| formula | space group | system | functional | remark | result |
|---|---|---|---|---|---|
| PdCu₄Sb | F4̄3m | under an applied pressure of 8 GPa | PBEsol | - | lowest zone-centre optic mode frequency (negative when imaginary) 44.69 1/cm |
| CsAu | Fm3̄m | - | LDA | without LO-TO splitting | highest phonon wavenumber at q = 0 (without LO–TO splitting) 63 1/cm |